Calculated properties

Compound  Case  Method  Remark  Result
(2×1)-reconstructed Ge(100) surface with each dimer atom capped by a single F  etch step (*Ge)2(*GeF)GeF + Cl2(g) → (*Ge)2GeClF + *GeClF (Cl2 breaking the Ge-Ge dimer bond), A_cell = 1.28 nm²  HSE06-D3(BJ)//r2SCAN+rVV10 with a ωB97M-V cluster correction  not checked against measurements  ΔE_ads prior to reaction (< 0 when bound) -0.20 eV; energy of reaction (infinitely separated reactants to product) -3.38 eV
hydroxylated (101) face of α-cristobalite (SiO2) bearing 4.9 Q³ silanols per nm²  etch step (*CH2)SiF3 + HCl(g) → *CH3 + SiClF3(g) (HCl breaking the last Si-C back bond), A_cell = 1.63 nm²  HSE06-D3(BJ)//r2SCAN+rVV10 with a ωB97M-V cluster correction  not checked against measurements  ΔE_ads prior to reaction (< 0 when bound) -0.45 eV; ΣE(isolated products) − ΣE(isolated reactants) -0.47 eV; reaction energy from separated reactants to adsorbed products -0.68 eV; desorption energy E_des of the volatile product 0.22 eV
bare (1-102)-oriented α-Al2O3 surface  etch step CH2F2(g) → CH2F (on 1 Al and 1 O) + F (on 1 Al) (CH2F2 breaking its C-F bond), A_cell = 1.22 nm²  rev-vdW-DF2//r2SCAN+rVV10  not checked against measurements  ΔE_ads prior to reaction (< 0 when bound) -0.78 eV; energy of reaction (infinitely separated reactants to product) -1.82 eV
clean Al(111)  reaction CoCp(CO)2 → Co(C5H5)(CO)* + CO* (dissociative adsorption), in-plane supercell area 1.10 nm²  RPBE//r2SCAN+rVV10  not checked against measurements  adsorption energy of the reactant before it reacts (negative values mean binding) -0.07 eV; E_rxn (product vs. separated reactants) 0.55 eV; energy change from the separated reactants to the product, at the best site located 0.45 eV
GaAs(110) clean surface  reaction Zn(CH3)2(g) → ZnCH3* + CH3* (dissociative adsorption; ZnCH3 goes to the As atom and CH3 to the Ga atom) at two top atoms that face each other across a trough (bare Ga and bare As), in-plane supercell area 1.35 nm²  RPBE//r2SCAN+rVV10  not checked against measurements  adsorption energy of the reactant before it reacts (negative values mean binding) 0.24 eV; E_rxn (product vs. separated reactants) 0.03 eV
H/Si(100)-(2×1) with one H at each end of every dimer  reaction Si-H* + BEt3 → Si-BEt2* + C2H6 (ligand exchange on a hydrogen-ended surface), A_cell = 1.18 nm²  r2SCAN+rVV10  not checked against measurements  ΔE_ads of the pre-reaction complex (negative when bound) -0.47 eV; final-state energy with the by-product desorbed, referenced to the isolated reactants -0.29 eV; ΔE from infinitely separated reactants to infinitely separated products for the best of the sites tested -0.35 eV; reaction energy from isolated reactants to adsorbed products (before desorption) -0.48 eV; desorption energy of the gaseous byproduct 0.19 eV
clean Ti(0001)  reaction CoCp(CO)2 → Co(C5H5)(CO)* + CO* (dissociative adsorption), in-plane supercell area 1.19 nm²  rev-vdW-DF2//r2SCAN+rVV10  not checked against measurements; its electronic state is in doubt; may bind too weakly, as it quenches the slab's magnetism in r2SCAN+rVV10; r2SCAN+rVV10's magnetism here may be an artefact  adsorption energy of the reactant before it reacts (negative values mean binding) -7.55 eV
bare Nb(110)  reaction N2H4 → NH2* + NH2* (dissociative adsorption), 1.23 nm² cell  RPBE//r2SCAN+rVV10  not checked against measurements  adsorption energy of the reactant before it reacts (negative values mean binding) -0.82 eV; E_rxn (product vs. separated reactants) -3.61 eV
clean Co(0001)  reaction BCl3 → BCl2* + Cl* (dissociative adsorption), in-plane supercell area 0.84 nm²  r2SCAN+rVV10  not checked against measurements  adsorption energy of the reactant before it reacts (negative values mean binding) -1.45 eV; E_rxn (product vs. separated reactants) -2.07 eV
LaCl3(10-10)  ligand transfer Cl* + H(Me2amd) → Me2amd* + HCl (Me2amd = N,N'-dimethylacetamidinate), which hands Me2amd to a top La atom (originally bonded to 8 Cl), 1.96 nm² cell  rev-vdW-DF2//r2SCAN+rVV10  not checked against measurements  ΔE_ads before reaction (negative if bound) -1.36 eV; energy change of reaction, separated reactants to products after desorption 0.49 eV; reaction energy from the separated reactants to the adsorbed products, before desorption 0.30 eV; desorption energy of the product molecule 0.19 eV
α-AlF3(01-12) decorated with a single added AlF3 unit  ligand transfer F* + CCl4 → Cl* + CFCl3, which hands Cl to the added Al atom (originally bonded to 5 F), 1.92 nm² slab cell  r2SCAN+rVV10  not checked against measurements  ΔE_ads before reaction (negative if bound) -0.73 eV; energy change of reaction, separated reactants to products after desorption 0.05 eV; reaction energy from the separated reactants to the adsorbed products, before desorption 0.64 eV
β-Si3N4(0001) with respective NH2 and NH surface densities of 6.0 and 6.0 nm⁻²  reaction N-Ti(NH2)2(NMe2)* + NH3 → N-Ti(NH2)3* + HNMe2 (co-reactant's ligand exchange; following N-H* + Ti(NMe2)4 → N-Ti(NMe2)3* + HNMe2 and then N-Ti(NMe2)3* + NH3 → N-Ti(NH2)(NMe2)2* + HNMe2 and then N-Ti(NH2)(NMe2)2* + NH3 → N-Ti(NH2)2(NMe2)* + HNMe2; the grafted Ti is bonded to one NH of the surface), A_cell = 1.50 nm²  HSE06-D3(BJ)//r2SCAN+rVV10 with a ωB97M-V cluster correction  not checked against measurements  ΔE_ads of the pre-reaction complex (negative when bound) -0.50 eV; final-state energy with the by-product desorbed, referenced to the isolated reactants 0.24 eV; reaction energy from isolated reactants to adsorbed products (before desorption) 0.13 eV; desorption energy of the gaseous byproduct 0.11 eV
clean MgO(100)  reaction NH3 → NH2* + H* (dissociative adsorption), in-plane supercell area 1.41 nm²  HSE06-D3(BJ)//r2SCAN+rVV10  not checked against measurements  adsorption energy of the reactant before it reacts (negative values mean binding) -0.67 eV
(100) crystal plane of beta-phase ZrF4, as a surface  ligand transfer F* + CH3COCl → Cl* + CH3COF, which hands Cl to a top Zr atom (originally bonded to 6 F), 1.54 nm² slab cell  RPBE//r2SCAN+rVV10  not checked against measurements  ΔE_ads before reaction (negative if bound) 0.02 eV; energy change of reaction, separated reactants to products after desorption 0.27 eV; reaction energy from the separated reactants to the adsorbed products, before desorption 0.72 eV; desorption energy of the product molecule -0.45 eV
β-phase Ga2O3(010) surface after hydroxylation, with areal densities of 5.8 nm⁻² for terminal OH and 5.8 nm⁻² for bridging OH  reaction O-GaMe2* + OH → O-GaMe(OH)* + Me (ligand's substitution by a radical; following O-H* + GaMe3 → O-GaMe2* + CH4; the grafted Ga is bonded to one O and one OH of the surface), in-plane supercell area 1.37 nm²  ωB97M-V//r2SCAN+rVV10  not checked against measurements; an electron probably moves on adsorption; the surface has already gained unpaired spins  adsorption energy of the reactant before it reacts (negative values mean binding) -1.73 eV
H-terminated 4H-SiC(11-20)  reaction SiH2Cl2(g) + H* → SiH2Cl* + HCl(g) (exchange with a surface group; the molecule's Si atom gives one of its own H atoms to the leaving group, and takes the surface's) at a surface Si atom, A_cell = 1.07 nm²  HSE06-D3(BJ)//r2SCAN+rVV10 with a CCSD(T) cluster correction  not checked against measurements  ΔE_ads of the pre-reaction complex (negative when bound) -0.39 eV; final-state energy with the by-product desorbed, referenced to the isolated reactants 0.80 eV; reaction energy from isolated reactants to adsorbed products (before desorption) 0.55 eV; desorption energy of the gaseous byproduct 0.25 eV